{"compound": "monoclinic HfO2", "space_group": "P21/c", "system": "Cu on Hf's site", "method": "HSE06 hybrid DFT", "300 K emission peak width (FWHM) for capture of a VBM hole by the -3 charge state [eV]": 0.71}
{"compound": "Sn7Ti3O20", "space_group": "Cmmm", "system": "Nb atom occupying a Ti lattice site, 4l site at (0, 0.5, 0.3)", "method": "r2SCAN with HSE06 band edges", "remark": "further charges may be stable", "300 K emission peak width (FWHM) for capture of a VBM hole by the 0 charge state [eV]": 0.60}
{"compound": "stibiocolumbite (NbSbO4)", "system": "Nb-on-Sb antisite defect", "method": "r2SCAN with HSE06 band edges", "remark": "further charges may be stable", "300 K emission peak width (FWHM) for capture of a VBM hole by the +1 charge state [eV]": 0.56}
{"compound": "Al3ScN4", "space_group": "Cm", "system": "N self-interstitial", "method": "r2SCAN with HSE06 band edges", "300 K emission peak width (FWHM) for capture of a VBM hole by the -1 charge state [eV]": 0.66}